[r²SCAN] trigonal Fe7Mn2 [No. 164], (10-10) slab: work function = 4.07 eV
[r²SCAN] cubic CoSeS [No. 198], (201) slab: work function = 5.16 eV
[r²SCAN] orthorhombic CoHfGe [No. 62], (201) slab: work function = 4.04 eV
[r²SCAN] tetragonal CoMn2Si [No. 119], (112) slab: work function = 4.53 eV